When hexagonal Ba₂Ag₂PBi [#187] (+0.75% biaxial strain in the (11-20) plane) is calculated with DFT-PBEsol, the energy relative to the unstrained cell is 0.749 meV/atom and the mean in-plane stress, positive in tension is 0.548 GPa.